{"formula": "monoclinic ordered Sn0.5Ge0.5Bi2Te4", "sg": "C2/m", "case": "freestanding sheet, 2 layers", "xc": "HSE06@PBE", "electron affinity [eV]": 4.17}